DFT results

1. (101) surface of α-cristobalite SiO2 with 4.9 Q³ silanols per nm², reaction O-Si(SiCl3)Cl2* + glycol → O-Si(SiCl3)Cl(OCH2CH2OH)* + HCl (co-reactant's ligand exchange; following O-H* + Si2Cl6 → O-Si(SiCl3)Cl2* + HCl; the grafted Si is bonded to one O of the surface; SiCl3 = trichlorosilyl), A_cell = 1.63 nm²: transition-state theory on HSE06-D3(BJ)//r2SCAN+rVV10 (remark: r2SCAN+rVV10 missed its lab check on barriers; a higher saddle may lie on the way) base-10 logarithm of the forward reaction rate constant (s⁻¹) from the adsorbed complex at 300 °C 7.3, base-10 logarithm of the forward reaction rate constant (s⁻¹) from the adsorbed complex at 400 °C 8.1